Calculated properties

compound, space group, case, functional, remark, Pb–neighbour distance averaged over the 2 closest atoms [Å]
Ge2SnPbC2, Pmm2, (2+2) SL, DFT (PBEsol), "doubtful: the cells may differ in a second way, such as a distortion that only some of them made, so their differences needn't come from the stated change", 2.388